Simulation summary

Compound & System & Functional & Remark & Coating thickness t (highest atom of the surface before coating to highest atom of the monolayer, H ignored) [Å] \\
\hline
clean TiO$_{2}$ anatase (101) & ordered monolayer of the carboxylic acid C12H25NO2 (R-COOH → RCOO* + H*, R = 11-aminoundecyl, H* on a surface anion), 2.58 molecules per nm², 1 per cell & rev-vdW-DF2 & this kind of calculation missed its lab check & 8.5 \\
bare rutile SnO2(110) & ordered monolayer of the sulfonic acid C6H6O3S (R-SO3H → RSO3* + H*, R = phenyl, H* on a surface anion), 4.66 molecules per nm², 2 per cell & rev-vdW-DF2 & this kind of calculation missed its lab check; sensitive to the slab's thickness; not every molecule is bonded to the surface & 6.4 \\